Simulation summary

crystal & system & functional & remark & result \\
\hline
H_i near the SiO2/Si0.5Ge0.5(001) interface, Si0.5Ge0.5 strained to Si & z = 0.4 Å into a-SiO2 (z = 0 at interface 1), nearest bonded atoms 1 Si at q = +1 and 1 Si at q = -1 & HSE06 & one site in one model; includes a wider rearrangement of the stack; this method missed its lab check & ε(+1/-1) − E_VBM, Si0.5Ge0.5 0.57 eV; E_CBM(Si0.5Ge0.5) − ε(+1/-1) 0.16 eV; Et − Ev (+1/-1), a-SiO2 4.59 eV; depth of the (+1/-1) defect level below the conduction band edge of amorphous SiO2 2.88 eV \\
interstitial H near the interface of pseudomorphic Si0.5Ge0.5 on Si(001) & 7.4 Å into the Si0.5Ge0.5 from interface 1, bonded to 1 Ge + 1 Si at charge +1, bonded to 1 Si at charge -1 & HISS & one site in one model; a metastable level in HSE06; the same calculation in HSE06 missed its lab check & ε(+1/0) − E_VBM, Si0.5Ge0.5 0.82 eV; ε(0/-1) − E_VBM, Si0.5Ge0.5 0.09 eV \\
Si dangling-bond defect backed by Ge, O and Si, one each, near the interface of HfO2/SiO2 on Si0.5Ge0.5(001) strained to Si & distance into Si0.5Ge0.5 from interface 1: 0.6 Å (upper (001) face of Si0.5Ge0.5, SiO2 overlayer) & HISS & one site in one model; one charge is only metastable; the same calculation in HSE06 failed its lab check on Si and SiC & ε(0/-1) − E_VBM, Si0.5Ge0.5 1.13 eV \\